Simulation summary

HfWC (No. 157) was studied in PET-OMAD-S (machine-learned potential), where its shear modulus (Hill average) equals 131.1 GPa, its Young's modulus (Hill average) equals 333.2 GPa, its elastic constant C11 equals 406.1 GPa, its elastic constant C12 equals 144.3 GPa, its elastic constant C13 equals 168.6 GPa and its elastic constant C33 equals 412.7 GPa. Within r²SCAN+rVV10, ordered Sc0.625Al0.375N (No. 99) is found to have a formation energy of -1.87 eV per atom. A gold-on-copper substitution (Au_Cu) in stannite Cu2HgSiTe4 (No. 121) (1 in 8) was studied in AM05 (remark: doubtful: it includes the strain energy of another functional's geometry), where its substitution energy equals 0.24 eV. Mg4Pt2InAl (P-6m2) was studied in SevenNet-0 (machine-learned potential), where its volume equals 18.9 Å³ per atom. A neutral iridium monovacancy (V_Ir) (next to 3 Fe, 3 Ir and 6 Rh) in Fe2Ir5Rh5 (No. 2) (36-atom cell) was studied in DFT-LDA (remark: not the ground state), where its density of states within about 0.4 eV of the Fermi level equals 1.171 states/eV per atom, its spin polarisation near the Fermi level equals 3.80 %, its net spin moment of the cell equals 14.09 μB and its largest spin moment on one atom equals 2.501 μB. Within GGA-PBEsol, the (100) VSiSb surface (No. 129) (7.0 Å film) is found to have a work function of 4.50 eV. A silver-on-copper substitution (Ag_Cu) in Sc4PtCu2Al (No. 166) (1 in 8) was studied in r²SCAN, where its density of states within about 0.4 eV of the Fermi level equals 0.613 states/eV per atom. The (001) surface of IrSiTe (P21/c) (14.5 Å film) was studied in HLE17, where its work function equals 5.52 eV. A titanium-on-niobium substitution (Ti_Nb) (next to 2 Nb, 4 Ni and 6 Rh) in NbRhNi (No. 38) (8.33% Ti) was studied in GGA-PBEsol, where its density of states within about 0.4 eV of the Fermi level equals 0.710 states/eV per atom. Within r²SCAN, the (100) CdSn4Te5 surface (No. 139) (8.8 Å film) is found to have an electron affinity of 3.99 eV. A cobalt-on-copper substitution (Co_Cu) in Ti3Cu2Al (No. 123) (1 in 8) was studied in MACE-MPA-0 (machine-learned potential), where its substitution energy equals -0.41 eV. A neutral hafnium monovacancy (V_Hf) in ScHfN2 (No. 166) (28-atom cell) was studied in GGA-PBEsol, where its density of states within about 0.4 eV of the Fermi level equals 0.155 states/eV per atom. Within r²SCAN, a neutral indium monovacancy (V_In) in InGa3NAs3 (No. 6) (32-atom cell) (remark: doubtful: the result may have an error that comes from the set-up or the analysis) is found to have a mean outward shift of the defect site's first shell of neighbours of 0.221 Å. A carbon-on-nitrogen substitution (C_N) (site 3 of 4) in NbW3Al2N6 (No. 146) (5.56% C) was studied in r²SCAN+SOC (remark: doubtful: the cells may differ in a second way, such as a distortion that only some of them made, so their differences needn't come from the stated change), where its density of states within about 0.4 eV of the Fermi level equals 0.259 states/eV per atom. Within SevenNet-l3i5 (machine-learned potential), ordered CsMgZn3As0.5P2.5 (No. 42) is found to have a highest zone-centre vibration of the computed cell of 316.5 cm⁻¹ and an energy of mixing from CsMgZn3As3 and CsMgZn3P3 in the Pmm2 structure of -1.331 meV/atom. Within r²SCAN, a neutral niobium monovacancy (V_Nb) (next to 4 Ge, 2 Nb, 4 Si and 2 Ti) in ordered TiNbSi1.25Ge0.75 (No. 6) (32-atom cell, from the pure elements) is found to have a formation energy of 1.68 eV.